{"compound": "a-InGaZnO4 cooled at a rate of 270 × 10¹² K/s", "system": "O atom (bonded to 1 In, 2 Ga and 1 Zn; to 1 In, 1 Ga and 1 Zn without the defect; 3.31 Å from the defect) at interstitial H (charge +1; as a hydroxyl; nearest metals Ga at 2.5 Å, In at 2.7 Å, Zn at 3.0 Å, In at 3.2 Å and Ga at 3.6 Å)", "method": "HSE06 on r2SCAN geometries", "remark": "such values missed their lab check; a learned potential made the glass", "C_Q(¹⁷O) [MHz]": -4.57}
{"compound": "amorphous 1:4:1 indium-gallium-zinc oxide", "system": "O atom (neighbours Ga at 1.83 Å (which has 5 O), Ga at 1.90 Å (3 O), Ga at 1.92 Å (5 O); 2.64 Å from the defect) at an O vacancy holding one H (charge -1; as H on metal; the missing O was bonded to 1 In and 2 Ga; nearest metals Ga at 1.4 Å, In at 1.9 Å, Ga at 2.1 Å, In at 3.4 Å and Ga at 3.5 Å)", "method": "r2SCAN ΔSCF", "remark": "not checked against measurements; a learned potential made the glass; metals trap two of the electrons, and in HSE06 such forms are almost never as stable as charge +1; without the cell's charged background, about 0.2 eV higher per unit of positive charge", "ΔE_B(O 1s) with respect to the pristine-film O average [eV]": -0.44}
{"compound": "2×1-reconstructed Si(001) with unrebonded SB steps, otherwise H-terminated", "system": "reaction SiCl4(g) → SiCl3* + Cl* (dissociative adsorption) at two neighbouring atoms of a step's edge (bare Si and bare Si), in-plane supercell area 4.73 nm²", "method": "rev-vdW-DF2//r2SCAN+rVV10", "remark": "not checked against measurements", "adsorption energy of the reactant before it reacts (negative values mean binding) [eV]": -0.38, "reaction energy from separated reactants to product [eV]": -2.24}
{"compound": "bare Si0.5Ge0.5(100) in the p(2×2) buckled-dimer reconstruction", "system": "intact adsorbed acetic acid, coverage 0.82 × 10¹⁴ cm⁻²", "method": "r2SCAN on r2SCAN+rVV10 geometries", "remark": "one random arrangement of the alloy", "adsorption-induced vacuum level shift ΔE_vac (relative to the surface without adsorbate) [eV]": -0.94}
{"compound": "monoclinic HfO2", "space_group": "P21/c", "system": "interstitial Fe, charge +3, spin 3/2, about Ci symmetry, nucleus: O with 1 Fe at 1.81 Å and 3 Hf at 2.19 to 2.29 Å, 1.81 Å from the atom with the most spin, mean of 2 alike", "method": "r2SCAN on HSE06 geometries", "¹⁷O C_Q [MHz]": -3.26, "net spin within the atom's Voronoi cell [electrons]": 0.092}
{"compound": "4H-SiC (P63mc) doped with gallium to 1.3×10²¹ cm⁻³ (2.78% of the silicon sites)", "system": "dopants: neutral and periodic, site: hexagonal, neighbors: 4 C, lattice: undoped r2SCAN, site symmetry: 3m, SOC: off", "method": "TASK on r2SCAN geometries", "remark": "not checked against measurements; another form is close in energy, and other methods may prefer it", "distance of E_F below the VB edge (undoped host, equal number of holes, jellium countercharge) [eV]": 0.203}
{"compound": "adsorbed CH2N on the Ru/Si-terminated (110) surface of CsCl-type RuSi", "method": "rev-vdW-DF2", "minimum adsorbate–surface C–Ru distance [Å]": 2.22, "minimum adsorbate–surface N–Si distance [Å]": 1.78, "minimum adsorbate–surface N–Ru distance [Å]": 2.10, "maximum C-H bond length within the adsorbate [Å]": 1.10, "adsorbate C–N bond length [Å]": 1.37}
{"compound": "quartz (silica)", "space_group": "No. 154", "system": "P_O defect, total spin moment of 1 μB in the +4 charge state and 0 μB in the +3 charge state, with a metastable structure in the +3 charge state", "method": "r2SCAN", "remark": "it has rearranged away from the named sites; one charge is never the lowest (negative U); a lower electronic state was found; an unsure charge correction", "mass-weighted structural difference ΔQ = (Σ m_i ΔR_i²)^½ between charge states +4 and +3 [amu^½ Å]": 2.64, "largest single-atom relaxation between charge states +4 and +3 [Å]": 0.27}
{"compound": "an isolated pair of neutral C and Os atoms", "system": "lowest electronic state found, positive if the Os end is positive", "method": "scalar-relativistic r2SCAN", "electric dipole moment at an internuclear distance of 0.5 Å [D]": -2.85, "electric dipole moment at an internuclear distance of 0.6 Å [D]": -2.52, "electric dipole moment at an internuclear distance of 0.7 Å [D]": -1.42, "electric dipole moment at an internuclear distance of 0.8 Å [D]": 0.46, "electric dipole moment at an internuclear distance of 0.9 Å [D]": 1.46, "electric dipole moment at an internuclear distance of 1 Å [D]": 1.91}
{"compound": "C2H6/TiSi(210) (Si termination, lattice parameters b < c < a)", "method": "optB88-vdW//rev-vdW-DF2", "remark": "the same calculation in rev-vdW-DF2 missed its lab check on binding energies", "ΔG of adsorption at 200 °C and a pressure of 10 Pa, harmonic adsorbate model [eV]": 0.65, "ΔG of adsorption at 300 °C and a pressure of 10 Pa, harmonic adsorbate model [eV]": 0.86, "ΔG of adsorption at 400 °C and a pressure of 10 Pa, harmonic adsorbate model [eV]": 1.06}
{"compound": "the reaction CH2C(O)CHC(C)O* → CH2C(O)CHCC* + O* on Co(0001)", "method": "optB88-vdW//rev-vdW-DF2", "remark": "the same calculation in rev-vdW-DF2 missed its lab check", "forward activation barrier from the adsorbed reactant [eV]": 0.98}
{"compound": "the gas-phase dissociative ionization e⁻ + Fe(CO)3(NH3) → Fe(CO)2(NH3) + CO⁺ + 2 e⁻", "method": "B2GP-PLYP-D3(BJ)//ωB97X-D3(BJ)", "remark": "not checked against measurements; spin-contaminated", "reaction threshold energy from thermochemistry at 0 K [eV]": 16.00}
{"compound": "adsorbed C atom on the Ir(100) surface", "system": "1.7 C atoms per nm², energetically preferred site", "method": "r2SCAN+rVV10 on rescaled rev-vdW-DF2 geometries", "remark": "the same calculation in rev-vdW-DF2 missed its lab check on pure metals; the real surface reconstructs, unlike this one", "C adatom binding energy (gas reference: CH4 − 2 H2, exothermic negative) [eV]": 0.96}
{"compound": "gas-phase conversion of TaF5 to TaClF4 via protonolysis by HCl with release of HF", "method": "transition-state theory with Eckart tunneling on CCSD(T)//ωB97X-D3(BJ)", "remark": "the same calculation in ωB97M-V missed its lab check on rates; its basis overbinds saddles with such heavy atoms, so the barrier is probably too low", "common logarithm of the high-pressure limiting rate coefficient in cm³ molecule⁻¹ s⁻¹ at 100 °C": -16.3, "common logarithm of the high-pressure limiting rate coefficient in cm³ molecule⁻¹ s⁻¹ at 200 °C": -15.6, "common logarithm of the high-pressure limiting rate coefficient in cm³ molecule⁻¹ s⁻¹ at 300 °C": -15.1, "common logarithm of the high-pressure limiting rate coefficient in cm³ molecule⁻¹ s⁻¹ at 400 °C": -14.7}
{"compound": "HfAs2", "space_group": "Pnma", "system": "r2SCAN structure, axes b < a < c", "method": "HSE06", "G/A (ballistic) across (111) [×10¹⁵ S/m²]": 0.0665}
{"compound": "the reaction CH3NH* → CH2NH* + H* on Si-terminated ZrSi2(021) (axes c < a < b)", "method": "rev-vdW-DF2", "remark": "this method missed its lab check", "forward activation barrier from the adsorbed reactant [eV]": 1.40}
{"compound": "bare C54-TiSi2(001)", "system": "tetrakis(dimethylamido)hafnium adsorbed on a full inhibitor layer of (dimethylamino)trimethylsilane (bound by SiMe3(NMe2) → SiC3H9* + C2H6N*; 1.3 per nm²), less one molecule per cell,, 1.57 nm² cell, gas at 10 Pa", "method": "transition-state theory on r2SCAN+rVV10", "remark": "not checked against measurements; the inhibitors move aside, over an unknown barrier; the slab has a lower form; with estimated vibrations", "base-10 logarithm of the equilibrium fractional coverage of the intact adsorbate at 250 °C, without reactions": 0.0}
{"compound": "single P atom adsorbed on graphene", "method": "r2SCAN+rVV10", "remark": "functionals disagree on its spin", "shortest interatomic distance to C at the top of the lowest hopping barrier [Å]": 3.47, "h_TS of the easiest hop (zero at the clean surface's outermost atom) [Å]": 3.45, "q_Bader at the saddle point of the easiest hop [e]": 0.01, "magnitude of the adatom's Hirshfeld spin moment at the transition state of the lowest-barrier hop [μB]": 2.90}
{"compound": "substitutional In at the Ta site 3.3 Å below the Si-terminated TaSi2(10-12) surface", "method": "rev-vdW-DF2", "z(In) − z(top atoms of clean surface) [Å]": -2.96, "off-site relaxation distance of indium [Å]": 0.35, "shortest In–Si distance [Å]": 2.73, "shortest In–Ta distance [Å]": 3.12, "QTAIM charge of In [e]": 0.40, "maximal displacement magnitude among host atoms [Å]": 0.84}
{"compound": "the gas-phase dissociation IrCp(C4H6) → IrCp + 1,3-C4H6", "system": "ligand: butadiene", "method": "ωB97M-V//ωB97X-D3(BJ)", "remark": "not checked against measurements", "bond strength (BDE, 0 K) [eV]": 4.64}
{"compound": "adsorbate-free Cu (111) facet", "system": "surface Cu atom (bonded to 9 Cu, and to Br of the adsorbate; level with the adsorbate-free surface's top heavy atom; one of 10 alike) beside reacted SnBr4 (split into Br2Sn (on Cu) and 2 × Br (on Cu)), coverage 1.14 × 10¹⁴ cm⁻²", "method": "RPBE ΔSCF on r2SCAN+rVV10 geometries", "remark": "its lab check passed, but had no case like this; other products may be lower", "copper 2p3/2 electron binding energy below the Fermi level after calibration against a single experimental peak [eV]": 932.66, "copper 2p3/2 core-electron binding energy shift (ΔCEBE) from the same level in the substrate [eV]": -0.15}
{"compound": "gas-phase reaction SiH3(hfac) → SiH3 + hfac", "system": "hfac: hexafluoroacetylacetonato", "method": "r2SCAN-D4//PBE0-D3(BJ)", "remark": "not checked against measurements", "bond dissociation enthalpy (BDE) at 298 K [kJ/mol]": 378.2}
{"compound": "copper dialuminide", "space_group": "No. 140", "system": "interstitial N (N_i) diffusion", "method": "r2SCAN", "remark": "not checked against measurements", "E_m along [001] (no ZPE) [eV]": 1.78, "migration energy E_m along [001] including zero-point energy [eV]": 1.75}
{"compound": "the gas-phase addition MoO2Cl2 + SiH2Cl2 → MoO(SiH2ClO)Cl3", "method": "ωB97M-V//ωB97X-D3(BJ)", "Eckart tunneling coefficient of the highest-lying transition state at 100 °C": 1, "Eckart tunneling coefficient of the highest-lying transition state at 200 °C": 1, "Eckart tunneling coefficient of the highest-lying transition state at 300 °C": 1, "Eckart tunneling coefficient of the highest-lying transition state at 400 °C": 1}